At the DFT-LDA level, TiBi2 in Fddd shows a formation energy from the elements of -0.2 eV per atom.